DFT results

formula	space group	system	method	remark	surface energy [J/m2]
rhombohedral LuZnGaO4(10-14)	R3m	-	r²SCAN	may be polar	1.39
trigonal TiAl4C4(0001)	P-3m1	-	r²SCAN	-	1.17
HfMo2	P63/mmc	(11-21) surface	r²SCAN	-	2.95
BaBe3O4	P-62c	(10-10) surface	r²SCAN	-	1.19
orthorhombic Sc2Te(100)	Pnma	-	r²SCAN	-	0.80
orthorhombic Ba2PdO3(001)	Immm	-	r²SCAN	-	0.50
cubic Nb3As(100)	Pm-3n	-	r²SCAN	-	2.21
rhombohedral Hf2Os3Al(10-17)	R-3m	-	r²SCAN	-	2.46
orthorhombic Mg2TiIr3(100)	Cmmm	-	r²SCAN	-	2.28
hexagonal ScWSi(21-30)	P-62m	-	r²SCAN	-	2.16
hexagonal CeCuGe(10-12)	P6_3/mmc	-	r²SCAN	-	1.12
rhombohedral Na2Pb2S3(01-12)	R-3m	-	r2SCAN+rVV10	-	0.42